Relaxed structures from a DFT study of K on Al's site in GaAlSb2 (P-4m2)

They can include metastable forms and reference structures, such as a clean host or a free molecule. Learned potentials proposed many of the starting structures, and made any amorphous part.

A periodic cell (Al23Ga24KSb48, charge -2), relaxed in r2SCAN+rVV10:
96
Lattice="8.6766 0 -12.2576 4.3383 13.0149 -6.1288 8.6766 4.3383 12.2576" pbc="T T T"
Al 10.839 6.487 -15.302
Al 10.877 10.866 -15.317
Sb 15.193 13.183 -13.884
Sb 10.853 8.683 -13.783
Sb 10.879 13.038 -13.782
Ga 13.118 12.969 -12.32
Ga 8.672 4.258 -12.189
Ga 8.692 8.671 -12.246
Ga 12.999 8.675 -12.217
Sb 17.348 15.163 -10.755
Sb 8.714 2.089 -10.722
Sb 8.709 6.499 -10.715
Sb 12.996 6.46 -10.746
Sb 8.685 10.871 -10.741
Sb 13.025 10.858 -10.725
Al 6.53 6.516 -9.184
Al 10.863 6.713 -9.158
Al 15.186 10.846 -9.175
Al 6.513 10.856 -9.2
Al 10.865 11.009 -9.219
K 10.898 3.221 -8.762
Sb 6.514 4.312 -7.691
Sb 6.512 13.012 -7.654
Sb 15.199 13.039 -7.653
Sb 10.886 13.135 -7.675
Sb 6.517 8.691 -7.645
Sb 15.166 8.686 -7.625
Sb 10.847 8.901 -7.64
Sb 10.861 5.549 -6.777
Ga 8.726 13.02 -6.175
Ga 4.367 0.014 -6.146
Ga 4.364 4.343 -6.137
Ga 8.616 4.385 -6.064
Ga 4.355 8.7 -6.106
Ga 8.679 8.696 -6.098
Ga 13.002 8.714 -6.081
Ga 17.365 13.049 -6.123
Ga 13.033 13.071 -6.127
Ga 13.104 4.395 -6.038
Sb 8.696 2.15 -4.645
Sb 4.362 2.185 -4.604
Sb 4.323 6.523 -4.598
Sb 4.372 10.87 -4.592
Sb 8.666 10.875 -4.606
Sb 13.011 10.909 -4.591
Sb 17.352 10.876 -4.597
Sb 13.064 15.233 -4.592
Sb 17.388 15.228 -4.605
Sb 8.565 6.575 -4.497
Sb 13.13 6.588 -4.478
Al 10.834 15.163 -3.155
Al 2.191 2.172 -3.059
Al 10.848 2.194 -3.079
Al 6.547 2.263 -3.088
Al 10.843 6.544 -3.085
Al 10.83 10.877 -3.058
Al 15.18 10.905 -3.059
Al 15.226 15.228 -3.061
Al 6.43 6.627 -2.969
Al 15.275 6.599 -2.96
Al 6.52 10.952 -3.009
Sb 2.169 4.327 -1.488
Sb 15.182 4.348 -1.549
Sb 6.52 4.413 -1.529
Sb 10.846 4.371 -1.538
Sb 10.836 8.704 -1.517
Sb 6.483 8.787 -1.461
Sb 15.213 8.781 -1.47
Sb 10.814 13.044 -1.517
Sb 15.19 13.066 -1.505
Ga 4.382 4.214 0.011
Ga 17.329 4.344 -0.018
Ga 8.682 4.371 -0.002
Ga 13.018 4.376 -0.019
Ga 8.672 8.711 0.027
Ga 13.01 8.711 0.005
Ga 8.583 12.977 -0.04
Ga 12.99 13.04 -0.016
Sb 4.324 2.076 1.507
Sb 8.644 6.538 1.541
Sb 12.975 6.538 1.523
Sb 13.028 10.886 1.536
Sb 13.015 15.206 1.519
Sb 8.691 10.868 1.565
Al 15.199 6.484 2.971
Al 10.828 15.197 3.039
Al 6.47 6.516 3.078
Al 10.817 6.539 3.062
Al 10.864 10.874 3.087
Sb 6.51 4.315 4.572
Sb 10.854 4.379 4.614
Sb 10.852 8.704 4.62
Sb 10.864 13.053 4.621
Ga 8.663 4.356 6.113
Ga 8.675 8.695 6.139
Sb 8.697 6.528 7.66

A periodic cell (Al11Ga12KSb24, charge -2), relaxed in r2SCAN+rVV10:
48
Lattice="-4.3383 -8.6766 -6.1288 4.3383 -8.6766 6.1288 -8.6766 4.3383 6.1288" pbc="T T T"
Al -6.466 -6.46 -3.166
K -2.096 -7.523 -2.602
Sb -2.179 -13.195 -1.575
Sb -6.508 -8.611 -1.556
Sb -2.097 -4.493 -1.555
Sb -6.465 -4.328 -1.556
Sb -2.175 -9.859 -0.632
Ga -4.246 -4.249 -0.061
Ga -4.334 -13.004 0.004
Ga -0.041 -12.983 0
Ga -8.683 -8.583 -0.031
Ga -8.616 -4.18 -0.019
Ga -0.016 -4.213 -0.005
Ga -0.053 -17.244 0.072
Ga -4.42 -8.684 0.091
Sb 0.07 -15.087 1.528
Sb -8.676 -6.402 1.495
Sb -4.33 -6.431 1.49
Sb 0.028 -6.439 1.467
Sb -4.31 -2.12 1.517
Sb -8.696 -2.022 1.469
Sb -4.457 -10.886 1.64
Sb 0.123 -10.875 1.624
Sb 0.032 -2.089 1.572
Al -2.157 -10.845 3.027
Al -6.501 -6.478 3.035
Al -2.137 -6.469 3.005
Al -6.532 -2.107 2.965
Al -10.821 -6.639 3.085
Al -2.151 -2.128 3.075
Al -6.609 -10.873 3.164
Sb -2.138 -8.637 4.522
Sb -6.517 -4.281 4.546
Sb 2.194 -8.78 4.582
Sb -6.524 -8.629 4.592
Sb -2.158 -4.318 4.576
Sb -6.521 0.031 4.58
Sb -6.544 -13.03 4.674
Ga 0.01 -8.656 6.092
Ga -4.285 -8.608 6.056
Ga -4.345 -4.286 6.089
Ga -8.601 -4.351 6.205
Sb -4.328 -6.456 7.617
Sb -0.017 -6.498 7.636
Sb -4.341 -2.115 7.611
Al -6.507 -2.322 9.144
Al -2.178 -6.467 9.187
Al -6.405 -6.661 9.287

A periodic cell (Al23Ga24KSb48, charge -2), relaxed in r2SCAN+rVV10:
96
Lattice="8.6766 0 -12.2576 4.3383 13.0149 -6.1288 8.6766 4.3383 12.2576" pbc="T T T"
Al 10.877 10.831 -15.292
K 15.18 14.153 -14.832
Sb 10.852 8.658 -13.752
Sb 10.845 13.034 -13.795
Ga 8.642 0.093 -12.211
Ga 8.683 8.649 -12.221
Ga 13.02 8.657 -12.21
Ga 8.689 12.998 -12.246
Ga 12.95 12.966 -12.173
Sb 17.348 15.195 -10.753
Sb 8.708 2.244 -10.719
Sb 8.702 6.481 -10.712
Sb 12.997 6.48 -10.715
Sb 8.652 10.828 -10.71
Sb 12.9 10.781 -10.609
Al 6.536 6.484 -9.168
Al 15.186 10.81 -9.207
Al 6.493 10.855 -9.154
Al 15.187 15.153 -9.202
Al 10.851 6.421 -9.125
Al 10.76 10.733 -9.089
Sb 10.853 4.194 -7.745
Sb 15.192 12.983 -7.655
Sb 6.536 4.307 -7.634
Sb 10.812 8.587 -7.577
Sb 6.516 8.667 -7.629
Sb 15.181 8.653 -7.637
Sb 10.851 12.941 -7.64
Sb 6.512 13.011 -7.591
Ga 8.775 4.381 -6.17
Ga 12.932 4.37 -6.165
Ga 4.391 4.289 -6.082
Ga 4.353 8.687 -6.092
Ga 8.658 8.675 -6.057
Ga 13.013 8.653 -6.1
Ga 13.021 12.996 -6.13
Ga 17.357 12.989 -6.122
Ga 8.72 13.135 -6.082
Sb 4.359 2.125 -4.559
Sb 8.689 2.19 -4.627
Sb 4.343 6.485 -4.593
Sb 8.669 6.492 -4.57
Sb 13.032 6.491 -4.573
Sb 13 10.836 -4.598
Sb 17.356 10.823 -4.592
Sb 4.362 10.876 -4.587
Sb 8.668 10.895 -4.596
Sb 13.069 15.152 -4.59
Sb 17.389 15.159 -4.591
Al 6.55 2.071 -3.06
Al 6.514 6.35 -3.058
Al 15.169 10.828 -3.07
Al 2.177 2.145 -3.026
Al 2.174 6.489 -3.045
Al 10.851 6.501 -3.047
Al 15.188 6.472 -3.032
Al 6.521 10.663 -3.032
Al 10.83 10.843 -3.045
Al 15.224 15.143 -3.047
Sb 6.53 4.226 -1.523
Sb 2.173 4.33 -1.505
Sb 10.851 4.311 -1.525
Sb 15.184 4.283 -1.518
Sb 6.506 8.477 -1.508
Sb 10.835 8.669 -1.502
Sb 15.167 8.67 -1.535
Sb 10.857 13.04 -1.54
Sb 15.198 12.979 -1.499
Sb 6.513 11.788 -0.634
Ga 4.376 4.319 -0.006
Ga 8.69 4.298 0.009
Ga 13.015 4.319 0.007
Ga 8.673 8.654 0.043
Ga 13.01 8.658 0.012
Ga 17.319 8.662 -0.01
Ga 13.011 12.999 0.008
Ga 8.755 12.959 0.083
Sb 8.662 6.465 1.543
Sb 12.975 6.486 1.538
Sb 13.046 10.825 1.544
Sb 13.006 15.162 1.546
Sb 4.3 2.253 1.555
Sb 8.799 10.778 1.656
Al 6.501 2.182 2.982
Al 15.198 6.519 2.99
Al 6.49 6.471 3.084
Al 10.822 6.455 3.085
Al 10.819 15.142 3.061
Al 10.947 10.751 3.177
Sb 6.488 4.301 4.621
Sb 10.844 4.292 4.633
Sb 10.866 12.982 4.631
Sb 10.889 8.584 4.683
Ga 8.654 4.313 6.138
Ga 8.676 8.641 6.149
Sb 8.684 6.476 7.681

A periodic cell (Al23Ga24KSb48, charge -2), relaxed in r2SCAN+rVV10:
96
Lattice="8.6766 0 -12.2576 4.3383 13.0149 -6.1288 8.6766 4.3383 12.2576" pbc="T T T"
Al 10.884 10.814 -15.288
Sb 10.834 13.025 -13.8
Sb 10.854 8.644 -13.749
Ga 8.648 0.086 -12.196
Ga 8.659 4.289 -12.234
Ga 8.682 8.628 -12.215
Ga 13.022 8.658 -12.203
Ga 8.689 12.976 -12.241
Ga 12.947 12.983 -12.195
Sb 8.735 2.223 -10.666
Sb 8.707 6.466 -10.699
Sb 13.006 6.485 -10.711
Sb 8.657 10.811 -10.702
Sb 17.361 15.189 -10.747
Sb 12.896 10.796 -10.616
Al 6.533 6.471 -9.167
Al 15.186 10.801 -9.218
Al 15.197 15.138 -9.202
Al 10.861 6.354 -9.122
Al 10.77 10.694 -9.083
Al 6.497 10.843 -9.147
Sb 10.856 4.102 -7.765
Sb 15.199 12.97 -7.655
Sb 6.537 4.3 -7.63
Sb 10.824 8.532 -7.583
Sb 6.511 8.654 -7.628
Sb 15.189 8.651 -7.644
Sb 10.862 12.912 -7.636
Sb 6.512 13.006 -7.586
Ga 12.928 4.35 -6.177
Ga 8.787 4.361 -6.178
Ga 4.393 4.276 -6.083
Ga 13.022 8.633 -6.106
Ga 4.353 8.677 -6.086
Ga 8.664 8.675 -6.077
Ga 13.033 12.969 -6.126
Ga 17.361 12.976 -6.122
Ga 8.727 13.146 -6.089
Sb 4.362 2.113 -4.557
Sb 8.696 2.186 -4.619
Sb 4.344 6.477 -4.592
Sb 8.694 6.498 -4.591
Sb 13.038 6.475 -4.581
Sb 13.013 10.812 -4.59
Sb 17.36 10.815 -4.592
Sb 4.374 10.865 -4.576
Sb 8.674 10.9 -4.598
Sb 13.091 15.139 -4.596
Sb 17.4 15.149 -4.588
Al 6.556 2.044 -3.06
Al 6.537 6.346 -3.087
Al 15.181 10.798 -3.058
Al 2.183 2.136 -3.026
Al 2.176 6.475 -3.046
Al 10.863 6.491 -3.05
Al 15.193 6.454 -3.033
Al 6.529 10.626 -3.022
Al 10.837 10.831 -3.046
Al 15.239 15.119 -3.045
K 6.675 14.051 -2.691
Sb 6.563 4.225 -1.555
Sb 10.853 13.039 -1.552
Sb 2.172 4.323 -1.504
Sb 10.865 4.302 -1.528
Sb 15.195 4.271 -1.511
Sb 6.51 8.444 -1.497
Sb 15.184 8.643 -1.517
Sb 10.84 8.659 -1.5
Sb 15.196 12.959 -1.496
Sb 6.508 11.791 -0.634
Ga 4.406 4.365 -0.056
Ga 8.707 4.284 0.006
Ga 13.024 4.303 0.008
Ga 8.679 8.634 0.046
Ga 13.014 8.649 0.011
Ga 13.005 12.993 0.007
Ga 8.759 12.95 0.083
Sb 4.365 2.312 1.503
Sb 8.673 6.45 1.549
Sb 12.979 6.479 1.532
Sb 13.044 10.822 1.544
Sb 13.014 15.159 1.552
Sb 8.801 10.771 1.652
Al 6.529 2.185 2.977
Al 15.195 6.508 2.995
Al 10.835 6.432 3.089
Al 6.498 6.462 3.084
Al 10.83 15.124 3.071
Al 10.947 10.736 3.176
Sb 6.495 4.298 4.624
Sb 10.848 4.269 4.639
Sb 10.87 12.963 4.637
Sb 10.889 8.57 4.685
Ga 8.659 4.302 6.141
Ga 8.677 8.629 6.148
Sb 8.689 6.469 7.683

A periodic cell (Al23Ga24KSb48), relaxed in r2SCAN+rVV10:
96
Lattice="8.6766 0 -12.2576 4.3383 13.0149 -6.1288 8.6766 4.3383 12.2576" pbc="T T T"
Al 10.867 10.831 -15.332
Sb 10.846 8.671 -13.789
Sb 10.827 13.024 -13.824
Ga 13.019 8.688 -12.273
Ga 12.944 12.965 -12.256
Ga 8.699 0.096 -12.206
Ga 8.701 4.229 -12.188
Sb 8.659 6.499 -10.785
Sb 13.086 6.472 -10.827
Sb 17.338 15.195 -10.777
Sb 12.992 10.811 -10.676
Sb 8.674 10.852 -10.737
Sb 8.88 2.16 -10.577
Al 10.883 6.606 -9.397
Al 6.526 6.518 -9.201
Al 15.189 10.844 -9.171
Al 6.504 10.864 -9.189
Al 10.811 10.893 -9.164
K 10.899 2.32 -7.925
Sb 6.509 4.327 -7.694
Sb 6.511 8.682 -7.664
Sb 10.88 8.657 -7.665
Sb 15.197 13.024 -7.656
Sb 15.198 8.666 -7.643
Sb 6.515 13.024 -7.644
Sb 10.864 13.052 -7.642
Sb 10.848 5.273 -7.162
Ga 4.367 4.329 -6.132
Ga 8.587 4.466 -6.068
Ga 13.108 4.467 -6.053
Ga 8.678 8.67 -6.139
Ga 13.041 8.687 -6.109
Ga 13.032 13.036 -6.128
Ga 17.366 13.019 -6.132
Ga 8.69 13.129 -6.115
Sb 8.722 2.181 -4.667
Sb 8.738 10.877 -4.68
Sb 4.363 2.165 -4.612
Sb 4.323 6.511 -4.618
Sb 4.33 10.858 -4.647
Sb 13.028 10.868 -4.604
Sb 17.358 10.858 -4.603
Sb 13.027 15.193 -4.595
Sb 17.369 15.189 -4.61
Sb 8.598 6.585 -4.489
Sb 13.089 6.593 -4.483
Al 6.537 10.654 -3.221
Al 2.192 2.165 -3.064
Al 6.548 2.154 -3.109
Al 10.858 2.173 -3.074
Al 2.168 6.483 -3.058
Al 10.853 10.842 -3.07
Al 15.197 10.836 -3.055
Al 15.198 15.188 -3.073
Al 6.428 6.457 -3
Al 10.842 6.515 -3.046
Al 15.262 6.536 -2.981
Sb 10.849 13.033 -1.556
Sb 2.171 4.326 -1.509
Sb 6.51 4.274 -1.515
Sb 10.853 4.337 -1.528
Sb 15.216 4.334 -1.506
Sb 6.513 8.629 -1.501
Sb 10.859 8.689 -1.514
Sb 15.23 8.702 -1.47
Sb 15.179 13.025 -1.537
Sb 6.499 12.336 -1.222
Ga 4.347 4.202 0.012
Ga 8.682 4.32 -0.009
Ga 13.032 4.338 -0.013
Ga 8.693 8.668 0.007
Ga 13.032 8.676 0.002
Ga 8.735 12.928 0.039
Ga 13.008 13.023 -0.012
Ga 17.348 13.021 -0.016
Sb 8.68 6.497 1.518
Sb 13.013 6.509 1.519
Sb 13.032 10.858 1.517
Sb 13.014 15.19 1.52
Sb 4.165 2.153 1.643
Sb 8.718 10.796 1.603
Al 6.443 2.17 2.965
Al 15.254 6.505 2.956
Al 10.842 15.197 3.047
Al 6.511 6.505 3.057
Al 10.853 6.498 3.054
Al 10.903 10.819 3.101
Sb 6.513 4.324 4.578
Sb 10.845 4.339 4.605
Sb 10.863 8.653 4.623
Sb 10.845 13.017 4.585
Ga 8.674 4.34 6.121
Ga 13.021 4.338 6.115
Ga 8.691 8.677 6.141
Ga 13.012 13.019 6.111
Sb 8.696 6.509 7.655

A periodic cell (Al23Ga24KSb48), relaxed in r2SCAN+rVV10 with forces of up to 0.12 eV/Å left:
96
Lattice="8.6766 0 -12.2576 4.3383 13.0149 -6.1288 8.6766 4.3383 12.2576" pbc="T T T"
Al 10.842 6.47 -15.284
Al 10.88 10.824 -15.306
Sb 10.851 8.662 -13.766
Sb 10.825 13.021 -13.803
Ga 8.674 8.675 -12.254
Ga 13.023 8.684 -12.254
Ga 8.693 0.093 -12.19
Ga 8.697 4.219 -12.17
Ga 8.683 13.009 -12.245
Ga 12.947 12.991 -12.246
Sb 8.658 6.487 -10.773
Sb 17.349 15.207 -10.755
Sb 8.68 10.844 -10.715
Sb 13.008 10.814 -10.665
Sb 8.885 2.148 -10.554
Al 10.896 6.575 -9.4
Al 6.585 2.16 -9.273
Al 6.537 6.509 -9.173
Al 15.204 10.848 -9.154
Al 6.516 10.856 -9.163
Al 10.829 10.887 -9.152
Al 15.208 15.19 -9.171
K 10.94 2.376 -7.911
Sb 6.509 4.318 -7.669
Sb 10.894 8.625 -7.639
Sb 6.52 8.674 -7.634
Sb 15.203 8.671 -7.627
Sb 6.521 13.016 -7.616
Sb 10.874 13.046 -7.63
Sb 15.206 13.023 -7.626
Sb 10.849 5.33 -7.116
Ga 4.365 4.327 -6.104
Ga 4.341 8.666 -6.122
Ga 8.688 8.668 -6.107
Ga 13.051 8.692 -6.085
Ga 13.036 13.034 -6.105
Ga 17.371 13.015 -6.096
Ga 8.702 13.112 -6.102
Ga 8.585 4.469 -6.041
Ga 13.117 4.476 -6.032
Sb 8.745 10.871 -4.657
Sb 4.369 2.16 -4.591
Sb 8.732 2.184 -4.639
Sb 4.32 6.505 -4.587
Sb 17.355 10.848 -4.572
Sb 4.339 10.859 -4.63
Sb 13.03 10.869 -4.577
Sb 13.04 15.2 -4.575
Sb 17.382 15.193 -4.581
Sb 8.595 6.586 -4.458
Sb 13.105 6.601 -4.464
Al 6.54 10.675 -3.204
Al 6.558 2.155 -3.09
Al 2.2 2.155 -3.039
Al 6.429 6.458 -2.968
Al 10.849 6.519 -3.031
Al 15.267 6.543 -2.957
Al 10.854 10.839 -3.038
Al 15.195 10.841 -3.026
Al 15.21 15.195 -3.046
Sb 2.176 4.308 -1.483
Sb 6.515 4.269 -1.493
Sb 10.863 4.345 -1.5
Sb 15.216 4.336 -1.488
Sb 6.508 8.636 -1.494
Sb 10.854 8.686 -1.486
Sb 10.86 13.03 -1.531
Sb 15.181 13.029 -1.511
Sb 15.224 8.703 -1.444
Sb 6.501 12.372 -1.209
Ga 4.356 4.181 0.031
Ga 8.685 4.338 0.016
Ga 13.04 4.345 0.019
Ga 8.68 8.679 0.025
Ga 13.026 8.673 0.03
Ga 13.014 13.016 0.019
Ga 8.742 12.949 0.06
Sb 4.425 6.458 1.438
Sb 8.684 6.511 1.547
Sb 13.04 10.852 1.546
Sb 13.027 15.19 1.542
Sb 13.019 6.51 1.553
Sb 8.731 10.806 1.612
Sb 4.183 2.136 1.661
Al 6.458 2.161 2.985
Al 6.512 6.502 3.083
Al 10.853 6.503 3.085
Al 10.908 10.825 3.126
Al 10.854 15.195 3.069
Sb 6.519 4.316 4.598
Sb 10.846 4.342 4.632
Sb 10.863 8.66 4.647
Sb 10.849 13.021 4.618
Ga 8.672 4.343 6.15
Ga 8.688 8.675 6.163
Sb 8.704 6.51 7.682

A periodic cell (Al11Ga12KSb24), relaxed in r2SCAN+rVV10:
48
Lattice="-4.3383 -8.6766 -6.1288 4.3383 -8.6766 6.1288 -8.6766 4.3383 6.1288" pbc="T T T"
K -3.162 -5.782 -3.347
Al -6.672 -6.606 -3.082
Sb -2.25 -12.84 -1.661
Sb -6.411 -4.391 -1.562
Sb -6.452 -8.696 -1.47
Sb -2.109 -8.391 -1.541
Sb -2.003 -3.93 -1.143
Ga -8.638 -8.691 0.033
Ga -4.203 -8.733 -0.002
Ga -0.014 -8.73 -0.008
Ga -12.813 -4.518 0.019
Ga -8.536 -4.315 0.042
Ga -4.294 -4.362 0.077
Sb -0.946 -15.326 0.76
Sb -4.34 -10.895 1.533
Sb -0.003 -10.915 1.525
Sb -4.316 -6.565 1.55
Sb -8.643 -6.505 1.533
Sb 0.024 -6.6 1.586
Sb -8.831 -2.229 1.64
Sb -4.396 -2.179 1.597
Sb 0.055 -2.167 1.676
Al -6.508 -10.861 3.07
Al -2.172 -10.891 3.057
Al -6.486 -6.519 3.087
Al -2.163 -6.532 3.095
Al 2.182 -6.453 3.102
Al -10.771 -6.236 3.122
Al -6.614 -2.185 3.071
Al -2.2 -2.169 3.104
Sb -6.377 -13.035 4.598
Sb -6.476 -8.704 4.618
Sb -2.182 -8.723 4.599
Sb -6.507 -4.351 4.619
Sb -2.181 -4.355 4.609
Sb -6.467 -0.02 4.638
Sb 2.227 -8.618 4.744
Ga -8.761 -8.632 5.937
Ga -4.345 -4.358 6.139
Ga 0 -4.358 6.112
Ga -4.305 -8.818 6.195
Ga -0.046 -8.734 6.158
Ga -8.483 -0.017 6.336
Sb -4.371 -6.544 7.636
Sb -0.162 -6.544 7.642
Sb -4.342 -2.196 7.671
Al -6.502 -6.512 9.191
Al -2.267 -6.528 9.235

A periodic cell (Al23Ga24KSb48, charge -1, atomic moments summing to 0.5 μB), relaxed in r2SCAN+rVV10:
96
Lattice="8.6766 0 -12.2576 4.3383 13.0149 -6.1288 8.6766 4.3383 12.2576" pbc="T T T"
Al 10.887 10.872 -15.311
Sb 15.203 13.241 -13.898
Sb 10.855 8.688 -13.779
Sb 10.872 13.046 -13.781
Ga 13.117 12.985 -12.338
Ga 8.665 0.058 -12.22
Ga 8.679 4.264 -12.171
Ga 8.699 8.686 -12.239
Ga 13.001 8.664 -12.227
Sb 13.058 10.859 -10.759
Sb 8.709 6.513 -10.708
Sb 12.996 6.464 -10.715
Sb 8.691 10.884 -10.739
Sb 17.358 15.175 -10.737
Sb 8.8 2.14 -10.644
Al 10.897 10.999 -9.255
Al 6.533 6.53 -9.178
Al 6.514 10.864 -9.203
Al 15.195 10.856 -9.177
Al 10.842 6.753 -9.137
K 11.29 3.253 -8.937
Sb 6.491 4.32 -7.694
Sb 6.488 13.017 -7.658
Sb 10.907 13.101 -7.68
Sb 6.52 8.702 -7.643
Sb 15.177 8.694 -7.628
Sb 10.865 8.924 -7.63
Sb 15.203 13.041 -7.644
Sb 10.794 5.39 -6.846
Ga 8.719 12.9 -6.243
Ga 4.362 0.029 -6.139
Ga 8.555 4.308 -6.054
Ga 4.357 4.359 -6.128
Ga 4.359 8.723 -6.102
Ga 8.687 8.714 -6.111
Ga 13.021 8.741 -6.086
Ga 13.04 13.075 -6.113
Ga 17.372 13.055 -6.12
Ga 13.095 4.426 -5.975
Sb 8.69 2.12 -4.604
Sb 4.363 2.199 -4.599
Sb 4.342 6.539 -4.597
Sb 4.383 10.888 -4.58
Sb 8.663 10.852 -4.57
Sb 13.028 10.918 -4.576
Sb 17.364 10.882 -4.598
Sb 13.085 15.242 -4.58
Sb 17.398 15.23 -4.599
Sb 8.637 6.551 -4.549
Sb 13.111 6.626 -4.469
Al 2.192 2.176 -3.061
Al 10.857 2.198 -3.061
Al 6.528 2.253 -3.059
Al 2.175 6.504 -3.05
Al 10.846 10.878 -3.053
Al 10.876 15.159 -3.113
Al 10.853 6.547 -3.046
Al 6.473 6.625 -3.007
Al 15.276 6.601 -2.964
Al 15.202 10.904 -3.049
Al 6.513 10.97 -2.977
Al 15.248 15.23 -3.045
Sb 2.156 4.341 -1.504
Sb 6.548 4.432 -1.532
Sb 10.861 4.368 -1.517
Sb 15.203 4.372 -1.521
Sb 10.841 8.716 -1.5
Sb 6.495 8.768 -1.468
Sb 15.222 8.777 -1.464
Sb 10.827 13.037 -1.502
Sb 15.202 13.064 -1.499
Ga 4.367 4.278 -0.032
Ga 8.697 4.385 0.015
Ga 13.034 4.383 -0.001
Ga 8.674 8.723 0.035
Ga 13.021 8.716 0.01
Ga 8.585 12.994 -0.042
Ga 13.008 13.041 -0.007
Sb 4.555 2.039 1.305
Sb 13.002 6.546 1.53
Sb 13.035 10.887 1.54
Sb 13.015 15.207 1.522
Sb 8.666 6.55 1.551
Sb 8.7 10.886 1.565
Al 15.23 6.492 2.977
Al 6.49 6.523 3.083
Al 10.843 6.546 3.072
Al 10.872 10.885 3.09
Al 10.843 15.219 3.063
Sb 6.481 4.332 4.59
Sb 10.85 4.386 4.621
Sb 10.856 8.713 4.622
Sb 10.87 13.063 4.624
Ga 8.658 4.356 6.122
Ga 8.683 8.704 6.138
Sb 8.695 6.535 7.657

A periodic cell (Al23Ga24KSb48, charge -1, atomic moments summing to 0.5 μB), relaxed in r2SCAN+rVV10:
96
Lattice="8.6766 0 -12.2576 4.3383 13.0149 -6.1288 8.6766 4.3383 12.2576" pbc="T T T"
Al 10.84 6.487 -15.298
Al 10.87 10.826 -15.29
Sb 10.84 8.662 -13.755
Sb 10.818 13.031 -13.794
Ga 8.646 0.099 -12.193
Ga 8.692 4.253 -12.162
Ga 8.667 8.656 -12.225
Ga 13.01 8.66 -12.226
Ga 8.673 13.008 -12.235
Ga 12.886 13.01 -12.152
Sb 17.331 15.209 -10.765
Sb 8.692 6.496 -10.713
Sb 13.009 6.507 -10.715
Sb 8.659 10.839 -10.71
Sb 8.849 2.164 -10.585
Sb 12.957 10.793 -10.635
Al 6.573 2.176 -9.261
Al 6.525 6.493 -9.172
Al 10.846 6.558 -9.156
Al 15.185 10.814 -9.151
Al 6.492 10.852 -9.162
Al 15.191 15.167 -9.186
Al 10.789 10.813 -9.114
K 11.27 1.439 -8.478
Sb 10.807 4.399 -7.711
Sb 6.517 4.317 -7.641
Sb 6.502 8.672 -7.634
Sb 10.836 8.68 -7.582
Sb 15.179 8.65 -7.613
Sb 6.489 13.01 -7.61
Sb 10.879 12.993 -7.643
Sb 15.192 13.003 -7.635
Ga 8.724 4.435 -6.156
Ga 12.921 4.415 -6.169
Ga 4.382 4.301 -6.082
Ga 4.339 8.682 -6.101
Ga 8.658 8.7 -6.089
Ga 13.015 8.666 -6.08
Ga 13.028 13.002 -6.103
Ga 17.356 13.009 -6.106
Ga 8.703 13.116 -6.139
Sb 4.356 2.146 -4.555
Sb 8.7 2.231 -4.618
Sb 4.331 6.499 -4.589
Sb 8.679 6.547 -4.564
Sb 13.024 10.844 -4.565
Sb 17.35 10.846 -4.583
Sb 4.339 10.87 -4.597
Sb 8.687 10.915 -4.605
Sb 13.061 15.167 -4.571
Sb 17.382 15.184 -4.581
Sb 13.041 6.511 -4.548
Al 6.55 2.129 -3.059
Al 6.514 6.423 -3.075
Al 6.51 10.675 -3.086
Al 2.175 2.151 -3.03
Al 10.854 6.504 -3.036
Al 15.2 6.504 -3.01
Al 10.838 10.836 -3.042
Al 15.191 10.82 -3.023
Al 15.22 15.165 -3.037
Sb 2.153 4.332 -1.501
Sb 6.548 4.298 -1.537
Sb 10.854 4.324 -1.505
Sb 15.185 4.313 -1.508
Sb 6.504 8.529 -1.491
Sb 10.848 8.673 -1.492
Sb 15.215 8.668 -1.464
Sb 10.812 13.033 -1.537
Sb 15.175 13.001 -1.495
Sb 6.45 11.968 -0.78
Ga 4.376 4.385 -0.058
Ga 8.689 4.305 0.019
Ga 13.024 4.337 0.017
Ga 8.684 8.632 0.036
Ga 13.023 8.667 0.025
Ga 12.985 13.017 0.01
Ga 8.765 12.897 0.168
Sb 4.367 2.277 1.427
Sb 13.029 10.848 1.543
Sb 13.002 15.184 1.542
Sb 8.679 6.47 1.557
Sb 13.01 6.503 1.552
Sb 8.768 10.733 1.684
Al 6.482 2.19 2.983
Al 6.498 6.486 3.082
Al 10.85 6.474 3.091
Al 10.817 15.17 3.059
Al 10.941 10.778 3.18
Sb 6.472 4.318 4.614
Sb 10.834 4.314 4.642
Sb 10.847 13.009 4.629
Sb 10.877 8.611 4.685
Ga 8.639 4.332 6.136
Ga 8.675 8.66 6.164
Sb 8.679 6.495 7.686

A periodic cell (Al11Ga12KSb24, charge -1, atomic moments summing to 0.5 μB), relaxed in r2SCAN+rVV10 with forces of up to 0.19 eV/Å left:
48
Lattice="-4.3383 -8.6766 -6.1288 4.3383 -8.6766 6.1288 -8.6766 4.3383 6.1288" pbc="T T T"
Al -6.463 -6.551 -3.183
K -2.667 -5.604 -2.578
Sb -2.182 -12.948 -1.58
Sb -2.079 -8.573 -1.578
Sb -6.47 -4.379 -1.574
Sb -6.465 -8.657 -1.54
Sb -2.093 -3.299 -0.797
Ga -4.232 -8.724 -0.062
Ga -4.329 -13.005 -0.021
Ga -8.634 -4.33 0
Ga -4.404 -4.247 0.129
Sb -0.059 -15.392 1.322
Sb -0.008 -11.01 1.486
Sb -4.327 -10.857 1.514
Sb 0.007 -6.615 1.498
Sb -8.644 -6.54 1.476
Sb -4.293 -6.535 1.49
Sb -8.857 -2.236 1.572
Sb -4.43 -2.073 1.649
Sb 0.095 -2.137 1.604
Al -6.51 -10.871 3.036
Al -2.151 -10.869 3.05
Al -6.481 -6.542 3.027
Al -2.144 -6.515 3.057
Al -10.742 -6.394 3.111
Al -6.671 -2.172 3.057
Al -2.152 -2.14 3.06
Sb -6.478 -13.062 4.548
Sb 2.12 -8.59 4.484
Sb -6.506 -8.711 4.57
Sb -2.166 -8.694 4.575
Sb -6.514 -4.371 4.571
Sb -2.158 -4.333 4.572
Sb -6.52 -0.002 4.59
Ga -8.715 -8.847 6.066
Ga -4.324 -8.827 6.118
Ga 0.001 -8.672 6.112
Ga -8.684 -4.491 6.115
Ga -4.343 -4.39 6.085
Ga -4.32 -0.028 6.081
Ga -8.566 -0.028 6.245
Sb -4.329 -6.582 7.58
Sb -0.012 -6.505 7.62
Sb -4.326 -2.205 7.599
Al -2.186 -6.531 9.147
Al -6.509 -6.418 9.09
Al -6.497 -2.056 9.128
Ga -4.38 -4.487 12.105
